Computed values

| Crystal | Case | Method | Remark | Result |
|---|---|---|---|---|
| H-free amorphous silicon oxycarbide with 9 at.% C (Si42C10O64 model) | reaction Si-O + CH3OH → Si-OCH3 + H-O of one molecule with one Si-O bond, single typical site: bond length 1.67 Å, Si under attack with 3 O and 1 C neighbors, departing O with 2 Si neighbors and a bond angle of 131° | transition-state theory on r²SCAN+rVV10 | not checked against measurements; the glass is a bond-switching model; other bonds change too; includes the molecule's move from another atom, where it may react more easily; no tunnelling or back reaction | pre-exponential factor including the ZPE term at 25 °C (log10 of the value in s⁻¹) 12.6; intrinsic rate constant at 400 °C with the molecule in place at the bond (log10 of the value in s⁻¹) -6.4; pre-exponential factor including the ZPE term at 400 °C (log10 of the value in s⁻¹) 11.9; intrinsic rate constant at 900 °C with the molecule in place at the bond (log10 of the value in s⁻¹) 1.1; pre-exponential factor including the ZPE term at 900 °C (log10 of the value in s⁻¹) 11.6 |
| P-doped silica glass (PSG, atomic P/Si = 1/8, Si32P4O74 supercell) | reaction P-O + HBr → P-Br + H-O of one molecule with one P-O bond, at a single typical bond 1.54 Å long, where the attacked phosphorus has 4 P–O bonds and the leaving oxygen has 1 O–P and 1 O–Si bonds 157° apart | transition-state theory on r²SCAN+rVV10 | not checked against measurements; the glass is a bond-switching model; rough, as the saddle's unstable mode wasn't resolved; no tunnelling or back reaction | pre-exponential factor including the ZPE term at 25 °C (log10 of the value in s⁻¹) 10.7; intrinsic rate constant at 400 °C with the molecule in place at the bond (log10 of the value in s⁻¹) -7.6; log10 of the number of reactions per bond per second at 400 °C when equilibrated with the gas at 1 bar -11.2; pre-exponential factor including the ZPE term at 400 °C (log10 of the value in s⁻¹) 11.0; intrinsic rate constant at 900 °C with the molecule in place at the bond (log10 of the value in s⁻¹) 0.4; log10 of the number of reactions per bond per second at 900 °C when equilibrated with the gas at 1 bar -4.2 |
| methylated silica glass (SiCOH) with three Si atoms per methyl group (simulation cell Si30C10O55H30) | reaction Si-O + HBr → Si-Br + H-O of one molecule with one Si-O bond, one representative site, d(Si–O) = 1.62 Å, ∠Si–O–Si = 137°, attacked Si bound to 4 O, leaving O to 2 Si | transition-state theory on r²SCAN+rVV10 | not checked against measurements; the glass is a bond-switching model; rough, as the saddle's unstable mode wasn't resolved; the attacked bond doesn't fully break; no tunnelling or back reaction | pre-exponential factor including the ZPE term at 900 °C (log10 of the value in s⁻¹) 11.9 |
| a-SiO_x with x = 1.75 (simulation cell: Si40O70) | reaction Si-O + HCl → Si-Cl + H-O of one molecule with one Si-O bond, single representative bond, d(Si–O) = 1.62 Å, ∠Si–O–Si = 156°, attacked Si bonded to 3 O + 1 Si, leaving O to 2 Si | transition-state theory on r²SCAN+rVV10 | not checked against measurements; the glass is a bond-switching model; rough, as the saddle's unstable mode wasn't resolved; no tunnelling or back reaction | pre-exponential factor including the ZPE term at 900 °C (log10 of the value in s⁻¹) 12.5 |
| a-SiOCN containing 11 at.% H (Si40O40N18C10H14 cell) | reaction Si-O + HCl → Si-Cl + H-O of one molecule with one Si-O bond, for cleavage of one 1.63 Å bond chosen for its low transition- and final-state energies, with attack on Si bound to 4 O and the leaving O bridging 2 Si at 144° | transition-state theory on r²SCAN+rVV10 | not checked against measurements; the glass is a bond-switching model; no tunnelling or back reaction | pre-exponential factor including the ZPE term at 900 °C (log10 of the value in s⁻¹) 11.3 |
| glassy Zr2Al2O7 | reaction Zr-O + NH3 → Zr-NH2 + H-O of one molecule with one Zr-O bond, one typical reaction site, bond length 2.17 Å, first shell of the attacked Zr: 8 O, of the leaving O: 1 Al and 2 Zr at 97° and 112° to the bond | transition-state theory on r²SCAN+rVV10 | not checked against measurements; a learned potential made the glass; other bonds change too; includes the molecule's move from another atom, where it may react more easily; the attacked bond doesn't fully break; no tunnelling or back reaction | pre-exponential factor including the ZPE term at 25 °C (log10 of the value in s⁻¹) 14.2; pre-exponential factor including the ZPE term at 400 °C (log10 of the value in s⁻¹) 13.6; pre-exponential factor including the ZPE term at 900 °C (log10 of the value in s⁻¹) 13.5 |
| glassy GeSe | reaction Ge-Se + CH3OH → Ge-OCH3 + H-Se of one molecule with one Ge-Se bond, attack on the Ge of an GeSe4 unit at one 2.36 Å bond chosen for a low saddle point, leaving Se shared by 2 Ge with a bridging angle of 97° | transition-state theory on r²SCAN+rVV10 | not checked against measurements; a learned potential made the glass; a higher saddle may lie on the way; no tunnelling or back reaction | pre-exponential factor including the ZPE term at 900 °C (log10 of the value in s⁻¹) 12.8 |
| glassy GeS2 | reaction S-S + HBr → S-Br + H-S of one molecule with one S-S bond, at one 2.06 Å bond picked for a low product, with the attacked S bonded to 1 S and 1 Ge, and the leaving S to 1 S and 1 Ge at an angle of 114° to the bond | transition-state theory on r²SCAN+rVV10 | not checked against measurements; a learned potential made the glass; no tunnelling or back reaction | pre-exponential factor including the ZPE term at 900 °C (log10 of the value in s⁻¹) 10.7 |
| borosilicate glass with four B to 15 Si (modelled as Si30B8O72) | reaction Si-O + HCl → Si-Cl + H-O of one molecule with one Si-O bond, at one 1.61 Å bond picked as typical, with the attacked Si bonded to 4 O, and the leaving O to 2 Si at an angle of 144° to the bond | transition-state theory on r²SCAN+rVV10 | not checked against measurements; the glass is a bond-switching model; rough, as the saddle's unstable mode wasn't resolved; no tunnelling or back reaction | pre-exponential factor including the ZPE term at 25 °C (log10 of the value in s⁻¹) 10.5; intrinsic rate constant at 400 °C with the molecule in place at the bond (log10 of the value in s⁻¹) -3.4; log10 of the number of reactions per bond per second at 400 °C when equilibrated with the gas at 1 bar -7.0; pre-exponential factor including the ZPE term at 400 °C (log10 of the value in s⁻¹) 11.0; intrinsic rate constant at 900 °C with the molecule in place at the bond (log10 of the value in s⁻¹) 3.0; log10 of the number of reactions per bond per second at 900 °C when equilibrated with the gas at 1 bar -1.6 |
| porous methylated silica glass (SiCOH) containing two CH3 groups per three Si (modeled by Si27C18O45H54) | reaction Si-CH3 + CH3OH → Si-OCH3 + CH4 of one molecule with one Si-CH3 bond, one representative site, d(Si–C) = 1.84 Å, attacked Si bound to 3 O + 1 C, leaving C to 3 H + 1 Si, ∠Si–C–X = 109°, 111°, 112° | transition-state theory on r²SCAN+rVV10 | not checked against measurements; the glass is a bond-switching model; no tunnelling or back reaction | pre-exponential factor including the ZPE term at 900 °C (log10 of the value in s⁻¹) 11.5 |
| amorphous SiO2 of ordinary density, built by bond switching | reaction Si-O + HCl → Si-Cl + H-O of one molecule with one Si-O bond, at one 1.61 Å bond picked as typical, with the attacked Si bonded to 4 O, and the leaving O to 2 Si at an angle of 146° to the bond | transition-state theory on r²SCAN+rVV10 | not checked against measurements; the glass is a bond-switching model; the attacked bond doesn't fully break; no tunnelling or back reaction | pre-exponential factor including the ZPE term at 25 °C (log10 of the value in s⁻¹) 12.4; intrinsic rate constant at 400 °C with the molecule in place at the bond (log10 of the value in s⁻¹) 4.1; log10 of the number of reactions per bond per second at 400 °C when equilibrated with the gas at 1 bar -9.0; pre-exponential factor including the ZPE term at 400 °C (log10 of the value in s⁻¹) 12.3; intrinsic rate constant at 900 °C with the molecule in place at the bond (log10 of the value in s⁻¹) 7.5; log10 of the number of reactions per bond per second at 900 °C when equilibrated with the gas at 1 bar -3.1 |
| glassy GeO2 | reaction Ge-O + HBr → Ge-Br + H-O of one molecule with one Ge-O bond, attack on the Ge of an GeO4 unit at one 1.75 Å bond chosen for a low saddle point, leaving O shared by 2 Ge with a bridging angle of 127° | transition-state theory on r²SCAN+rVV10 | not checked against measurements; a learned potential made the glass; the highest of 2 saddles; no tunnelling or back reaction | pre-exponential factor including the ZPE term at 900 °C (log10 of the value in s⁻¹) 11.9 |
| hydrogenated amorphous silicon carbonitride (a-SiCN:H, 21 at.% H, Si46N32C26H28 cell) | reaction Si-C + H2 → Si-H + H-C of one molecule with one Si-C bond, scissile bond of 2.09 Å chosen to give a low-energy transition structure, attacked Si center bearing 2 N and 2 C, departing C bearing 1 H and 3 Si, angled 101°, 111° and 129° from that bond | transition-state theory on r²SCAN+rVV10 | not checked against measurements; the glass is a bond-switching model; other bonds change too; no tunnelling or back reaction | pre-exponential factor including the ZPE term at 25 °C (log10 of the value in s⁻¹) 13.3; pre-exponential factor including the ZPE term at 400 °C (log10 of the value in s⁻¹) 12.9; pre-exponential factor including the ZPE term at 900 °C (log10 of the value in s⁻¹) 12.7 |
| glassy ZnSnO3 | reaction Sn-O + HF → Sn-F + H-O of one molecule with one Sn-O bond, one bond chosen for a low-lying TS, d(Sn–O) = 2.05 Å, ∠Sn–O–Sn = 109° and 144° from this bond, 6 O on the attacked Sn, 3 Sn on the leaving O | transition-state theory on r²SCAN+rVV10 | not checked against measurements; a learned potential made the glass; rough, as the saddle's unstable mode wasn't resolved; the attacked bond doesn't fully break; no tunnelling or back reaction | pre-exponential factor including the ZPE term at 25 °C (log10 of the value in s⁻¹) 13.4; pre-exponential factor including the ZPE term at 400 °C (log10 of the value in s⁻¹) 13.0; pre-exponential factor including the ZPE term at 900 °C (log10 of the value in s⁻¹) 12.9 |
| amorphous SiC:H dielectric whose H atomic fraction is 42% (represented by Si40C44H60) | reaction Si-Si + H2S → Si-SH + H-Si of one molecule with one Si-Si bond, for a typical Si–Si bond of 2.47 Å, with 3 C and 1 Si neighbors on the attacked atom and 3 C and 1 Si on the leaving atom, whose other bonds make angles of 101°, 110° and 119° with this bond | transition-state theory on r²SCAN+rVV10 | not checked against measurements; the glass is a bond-switching model; no tunnelling or back reaction | pre-exponential factor including the ZPE term at 25 °C (log10 of the value in s⁻¹) 14.4; intrinsic rate constant at 400 °C with the molecule in place at the bond (log10 of the value in s⁻¹) 9.4; log10 of the number of reactions per bond per second at 400 °C when equilibrated with the gas at 1 bar -15.7; pre-exponential factor including the ZPE term at 400 °C (log10 of the value in s⁻¹) 13.7; intrinsic rate constant at 900 °C with the molecule in place at the bond (log10 of the value in s⁻¹) 11.0; log10 of the number of reactions per bond per second at 900 °C when equilibrated with the gas at 1 bar -6.9 |
| borophosphosilicate glass with three B and two P to 14 Si (modelled as Si28B6P4O75) | reaction Si-O + HCl → Si-Cl + H-O of one molecule with one Si-O bond, at one 1.61 Å bond picked for a low transition state, with the attacked Si bonded to 4 O, and the leaving O to 2 Si at an angle of 140° to the bond | transition-state theory on r²SCAN+rVV10 | not checked against measurements; the glass is a bond-switching model; the highest of 2 saddles; the attacked bond doesn't fully break; no tunnelling or back reaction | pre-exponential factor including the ZPE term at 25 °C (log10 of the value in s⁻¹) 11.6; intrinsic rate constant at 400 °C with the molecule in place at the bond (log10 of the value in s⁻¹) 4.8; log10 of the number of reactions per bond per second at 400 °C when equilibrated with the gas at 1 bar -2.9; pre-exponential factor including the ZPE term at 400 °C (log10 of the value in s⁻¹) 12.2; intrinsic rate constant at 900 °C with the molecule in place at the bond (log10 of the value in s⁻¹) 8.1; log10 of the number of reactions per bond per second at 900 °C when equilibrated with the gas at 1 bar 0.6 |